Simulation summary

We ran PBEsol on MgCd2ZnS4 [P3m1] (-3.6% uniaxial strain along [11-20]) and found that its static dielectric constant is 8.7.
When rhombohedral boron subphosphide [No. 166] (+0.5% [0001] uniaxial strain) is calculated with PBE, the static dielectric constant is 7.8.